Computed values

| compound | symmetry | method | remark | net magnetization [μB/atom] |
|---|---|---|---|---|
| Lu2ScSi2 | P4/mbm | r²SCAN | - | 0.11 |
| strontium nitride (Sr5N3) | Cmcm | r2SCAN+rVV10 | the magnetic order is undecided | 0.09 |
| Na4CaCr3O12 | I-42d | r²SCAN | - | 0.00 |
| Cd2Zn2PSeSBr | Pc | r²SCAN | - | 0.00 |
| corundum-type In2O3 | R-3c | r²SCAN | - | 0.00 |
| HfH2TeO6 | Cm | r2SCAN+D4 | - | 0.00 |
| Sr3LaTa3O11(O2) | P1 | r²SCAN | - | 0.00 |
| Co2PtGe4As2 | P21/c | r²SCAN | the magnetic order is undecided | 0.10 |
| Cs-Pt-Sn compound Cs4PtSn9 | I4mm | GGA-PBEsol | - | 0.00 |
| SrGd7Sc8HO15 | Cm | r²SCAN | the magnetic order is undecided | 0.22 |
| Ag15Sn2P15N32 | I-4 | HSE | - | 0.00 |
| zirconium titanium carbide (Zr4TiC5) | R-3m | GGA-PBEsol | - | 0.00 |